Simulation summary

AuBaGe (P6̄m2); DFT (LDA); density of states within about 0.2 eV of the Fermi energy: 0.831 states/eV per atom; ⟨vF⟩: 3.643 10⁵ m/s
MoTa₅(101̄0) (P3̄m1), 8.0 Å film; DFT-r2SCAN; density of states within about 0.2 eV of the Fermi energy: 1.209 states/eV per atom
CuPt₄Co₃(110) (P4/mmm), 9.5 Å film; r2SCAN+rVV10; density of states within about 0.2 eV of the Fermi energy: 0.721 states/eV per atom; electron spin polarization in an energy window around EF: -52.72 %; maximum site-projected spin moment: 2.266 μB
Ti2SnN (R3m); DFT-r2SCAN; density of states within about 0.2 eV of the Fermi energy: 0.575 states/eV per atom; ⟨vF⟩: 3.856 10⁵ m/s
In4GaTe5 (Immm), (010) surface, 9.2 Å film; DFT-r2SCAN (remark: doubtful); density of states within about 0.2 eV of the Fermi energy: 0.311 states/eV per atom
CuAuPt₂(112̄0) (P6₃/mmc), 6.9 Å film; DFT-r2SCAN (remark: doubtful); density of states within about 0.2 eV of the Fermi energy: 0.563 states/eV per atom
GaRh₂CaGe(100) (I4mm), 10.4 Å film; SG4; density of states within about 0.2 eV of the Fermi energy: 0.569 states/eV per atom
Zn₂Sr₃Ba(110) (P4mm), 11.1 Å film; DFT-HSE06 (remark: doubtful); density of states within about 0.2 eV of the Fermi energy: 0.935 states/eV per atom
Pt₂IrY₃Mg₃ (P6̄2m); SG4; density of states within about 0.2 eV of the Fermi energy: 0.651 states/eV per atom
Zn₄Pd₂Ba₃(110) (C2/m), 8.3 Å film; DFT (LDA); density of states within about 0.2 eV of the Fermi energy: 0.571 states/eV per atom
Al12Si (Im-3), (001) surface, 3.8 Å film; DFT-HSE06 (remark: doubtful); density of states within about 0.2 eV of the Fermi energy: 0.506 states/eV per atom
ZrKTe₂, (112̄0)-oriented film, about 8 Å thick (on the ordered crystal's own axes); DFT-HSE06; density of states within about 0.2 eV of the Fermi energy: 0.384 states/eV per atom
In2GaTe3 (I4/mmm), (110) surface, 6.1 Å film; DFT-PBEsol (remark: doubtful); density of states within about 0.2 eV of the Fermi energy: 0.361 states/eV per atom
GaInNi₄Zr₂(101̄0) (P3̄m1), 3.6 Å film; vdW-DF2; density of states within about 0.2 eV of the Fermi energy: 1.149 states/eV per atom
Ti₄HfC₅(110) (C2/m), 8.8 Å film; rev-vdW-DF2; density of states within about 0.2 eV of the Fermi energy: 0.228 states/eV per atom
GaPtV(100) (I4mm), 9.7 Å film; r2SCAN+SOC; density of states within about 0.2 eV of the Fermi energy: 0.509 states/eV per atom
SnGaIr₂Ba(100) (P4/nmm), 8.9 Å film; WC; density of states within about 0.2 eV of the Fermi energy: 0.525 states/eV per atom
Bi₆Y₅La(010) (C2/m), 13.4 Å film; DFT-PBEsol; density of states within about 0.2 eV of the Fermi energy: 0.312 states/eV per atom
Cu₂Ru₃TaTi₄ (R3m); r2SCAN+rVV10; density of states within about 0.2 eV of the Fermi energy: 0.590 states/eV per atom
AlTa₂Zr₃C₂(112̄0) (P3m1), 6.3 Å film; r2SCAN+SOC; density of states within about 0.2 eV of the Fermi energy: 0.668 states/eV per atom
GaNi₂Y₂(010) (Immm), 5.3 Å film; DFT-HSE06; density of states within about 0.2 eV of the Fermi energy: 0.674 states/eV per atom
Sc4CP2 (Pbam), (010) surface, 5.2 Å film; DFT (LDA); density of states within about 0.2 eV of the Fermi energy: 1.115 states/eV per atom
Ni₂CoMoSi₅(100) (I4̄m2), 3.8 Å film; DFT-HSE06; density of states within about 0.2 eV of the Fermi energy: 0.533 states/eV per atom
Cu₂RhFe(100) (I4̄m2), 5.5 Å film; HSEsol; density of states within about 0.2 eV of the Fermi energy: 0.315 states/eV per atom; electron spin polarization in an energy window around EF: -19.90 %; maximum site-projected spin moment: 3.583 μB
NbTa₂VC₄(112̄0) (R3̄m), 7.7 Å film; HSE12; density of states within about 0.2 eV of the Fermi energy: 0.292 states/eV per atom
Ni₂Nb(100) (Cmcm), 7.8 Å film; DFT-PBEsol; density of states within about 0.2 eV of the Fermi energy: 1.093 states/eV per atom
VFe2Pt2 (C2/m); DFT-r2SCAN (remark: doubtful); density of states within about 0.2 eV of the Fermi energy: 0.670 states/eV per atom; electron spin polarization in an energy window around EF: -22.14 %; maximum site-projected spin moment: 3.005 μB
Ag₂IrY₃ (P3̄m1); DFT-PBEsol; density of states within about 0.2 eV of the Fermi energy: 0.672 states/eV per atom; Hill-averaged shear modulus GH: 36.17 GPa; VRH Young's modulus: 96.44 GPa; elastic stiffness c11: 146.8 GPa; elastic stiffness c12: 80.33 GPa; elastic stiffness c13: 65.16 GPa
PdPt₄Fe₅ (P4/mmm); DFT-PBEsol; density of states within about 0.2 eV of the Fermi energy: 0.645 states/eV per atom; electron spin polarization in an energy window around EF: -38.65 %; maximum site-projected spin moment: 2.934 μB
Ta4W3Mo4 (C2/m), (110) surface, 8.9 Å film; DFT-HSE06; density of states within about 0.2 eV of the Fermi energy: 0.623 states/eV per atom
LaMg₅Ba₄(110) (P4/mmm), 5.9 Å film; DFT-r2SCAN (remark: doubtful); density of states within about 0.2 eV of the Fermi energy: 1.183 states/eV per atom
GaCu₂Ca₂ (C2/c); r2SCAN+D4; density of states within about 0.2 eV of the Fermi energy: 0.542 states/eV per atom